Simulation summary

A Zn atom (bonded to 5 O; to 4 O without the defect; 3.71 Å from the defect) at interstitial H (charge -1; as a hydroxyl; nearest metals Ga at 2.5 Å, In at 2.7 Å, Zn at 3.0 Å, In at 3.4 Å and In at 3.5 Å) in amorphous InGaZnO4 (cooled at 270 K/ps) was studied in HSE06 on r2SCAN geometries (remark: such values missed their lab check; a learned potential made the glass; it may ionize in a larger cell; metals trap two of the electrons, and in HSE06 such forms are almost never as stable as charge +1), where its zinc-67 quadrupolar coupling C_Q equals 23.4 MHz.